{"compound": "model SiOCH: methylated a-SiO2, 2.8 Si-CH3 nm⁻², 1.4 OH nm⁻²", "system": "reaction O-H* + AlCl3 → O-AlCl2* + HCl, surface cell area 1.45 nm², p = 10 Pa", "method": "transition-state theory on r2SCAN+rVV10", "remark": "not checked against measurements; one patch of a glass that a learned potential made; the slab may have a lower form", "Arrhenius-form activation energy for release of the gaseous product from the surface at 250 °C [eV]": 0.46, "log10(ν_des / s⁻¹) of the gaseous product at 250 °C": 15.6, "log10 of the rate coefficient for desorption of the gaseous product in s⁻¹ at 250 °C": 11.2}
{"compound": "amorphous Si3N4 with 4.3 NH2 and 4.3 NH per nm²", "system": "reaction [C5H7O2]* + Mo(C6H6)2 → [C5H7O2]Mo(C6H6)* + C6H6 at a full inhibitor layer of acetylacetone (enol) (bound by Hacac + NH2* → C5H7O2* + NH3; 3.4 per nm²), 1.16 nm² cell, gas at 10 Pa", "method": "transition-state theory on HSE06-D3(BJ)//r2SCAN+rVV10", "remark": "not checked against measurements; its edge-sharing tetrahedra may be unusually reactive; one patch of a glass that a learned potential made; the slab has a lower form; with estimated vibrations", "Arrhenius-form activation energy for release of the gaseous product from the surface at 250 °C [eV]": 0.45, "log10 of the rate coefficient for desorption of the gaseous product in s⁻¹ at 250 °C": 12.0}